DFT results

Within r²SCAN+rVV10, C5H10N2O (Cc) is found to have a hole mass (along c) of 1.6 m_e and a hole mass (normal to the bc plane) of 19 m_e.
CsZrBS4 (P21/m) was studied in DFT (r2SCAN), where its hole mass (along b) equals 0.37 m_e and its hole mass (along a) equals 2.9 m_e.
Cs2RhOCl5 (Cmcm) was studied in r²SCAN+rVV10, where its hole mass (along c) equals 14 m_e and its hole mass (along a) equals 42 m_e.
Within r²SCAN+U, MgV4O8 (C2) is found to have a hole mass (at 17° from the normal to the ab plane) of 20 m_e, a hole mass (along b) of 25 m_e and a hole mass (at 17° from a) of 46 m_e.
Within r²SCAN+rVV10, Cs2RhBr5 (I4mm) is found to have a hole mass (in the ab plane) of 7.3 m_e and a hole mass (along c) of 11 m_e.
ordered VI0.5Br2.5 (P1) was studied in r²SCAN+U+rVV10, where its hole mass (at 8° from b) equals 3.7 m_e, its hole mass (at 11° from the normal to the bc plane) equals 4.6 m_e and its hole mass (at 13° from the normal to the ab plane) equals 6.5 m_e.
La2UPuN6 (P2_1/c) was studied in DFT (r2SCAN), where its hole mass (along c) equals 2.7 m_e, its hole mass (normal to the bc plane) equals 4.4 m_e and its hole mass (along b) equals 7.2 m_e.
Rb3Bi3USe8 (R-3m) was studied in r²SCAN+rVV10, where its hole mass (in the ab plane) equals 10 m_e.
Within DFT (r2SCAN), Sr2NbO3N (Cmcm) is found to have a hole mass (along c) of 0.21 m_e and a hole mass (along b) of 0.69 m_e.
Pb2ReF8 (P-1) was studied in r²SCAN+rVV10, where its hole mass (at 11° from [011]) equals 11 m_e, its hole mass (at 10° from [1−11]) equals 14 m_e and its hole mass (at 11° from [110]) equals 24 m_e.
β-InSe (P63/mmc) was studied in r²SCAN+rVV10, where its hole mass (in the ab plane) equals 1.7 m_e and its hole mass (along c) equals 0.12 m_e. Experiment gives InSe (hexagonal) a hole mass of 0.5 m_e (in the basal plane). Experiment gives InSe (γ, R3m) a hole mass of 0.17 m_e (along c, photoluminescence).
Ba6Er2Ga4O15 (P2/c) was studied in DFT (r2SCAN), where its hole mass (at 25° from the normal to the bc plane) equals 7.3 m_e, its hole mass (at 2° from [10−1]) equals 13 m_e and its hole mass (along b) equals 14 m_e.
Within r²SCAN+rVV10, Li3Tl2Br5 (C2/m) is found to have a hole mass (at 12° from the normal to the bc plane) of 0.53 m_e, a hole mass (along b) of 0.77 m_e and a hole mass (at 12° from c) of 1.2 m_e.
Within r²SCAN+rVV10, C12H14N2O2 (P-1) is found to have a hole mass (along a) of 2.1 m_e.
KCrSnSe4 (Pm) was studied in r²SCAN+rVV10, where its hole mass (along b) equals 0.39 m_e, its hole mass (along a) equals 1.7 m_e and its hole mass (normal to the ab plane) equals 43 m_e.
Within r²SCAN+rVV10, C6H18SSi2 (C2/c) is found to have a hole mass (along c) of 3.0 m_e and a hole mass (along b) of 31 m_e.
Within r²SCAN+U, LiMn3Ti2O10 (P1) is found to have a hole mass (at 23° from the normal to the bc plane) of 2.1 m_e and a hole mass (at 16° from b) of 6.0 m_e.
Within r²SCAN+rVV10, C14H32I4P2Se2 (P-1) is found to have a hole mass (at 2° from b) of 0.92 m_e and a hole mass (at 7° from a) of 23 m_e.
Within r²SCAN+rVV10, Tb5C2Br9 (P21/c) is found to have a hole mass (at 6° from the normal to the ab plane) of 6.5 m_e, a hole mass (along b) of 19 m_e and a hole mass (at 6° from a) of 31 m_e.
Within r²SCAN+rVV10, RbSb (P2_12_12_1) is found to have a hole mass (along a) of 0.42 m_e, a hole mass (along c) of 3.3 m_e and a hole mass (along b) of 3.6 m_e.
Within DFT (r2SCAN), Rb3Mg2CdF9 (P-3m1) is found to have a hole mass (in the ab plane) of 5.7 m_e and a hole mass (along c) of 18 m_e.
BaSbO3 (C2/m) was studied in DFT (r2SCAN), where its hole mass (along c) equals 0.52 m_e, its hole mass (along b) equals 0.53 m_e and its hole mass (normal to the bc plane) equals 1.3 m_e.
Within r²SCAN+rVV10, SrIn2Se4 (I422) is found to have a hole mass (in the ab plane) of 0.69 m_e and a hole mass (along c) of 1.7 m_e.
Within DFT (r2SCAN), CaSn2S3 (I4/mmm) is found to have a hole mass (in the ab plane) of 0.079 m_e and a hole mass (along c) of 0.94 m_e.